Computed values

With HSE06, we obtain for oxygen vacancy near the a-SiO2/a-InGaZnO4 interface (model 2) (2.3 Å deep in the a-InGaZnO4 layer measured from interface 1, bonded to 1 Ga, 1 In and 1 Zn) (remark: one site in one model; a metastable level; the glass itself may hold the carrier; includes a wider rearrangement of the stack; this method missed its lab check; includes rebonding) a vertical level above valence band of amorphous InGaZnO4 (charge +1 to 0) of 3.15 eV, a relaxation energy after the vertical transition (charge +1 to 0) of 1.14 eV, a vertical level above valence band of amorphous InGaZnO4 (charge 0 to +1) of 0.11 eV, a relaxation energy after the vertical transition (charge 0 to +1) of 1.90 eV and a mass-weighted displacement ΔQ between the charge states (+1/0) of 43.8 amu^½ Å.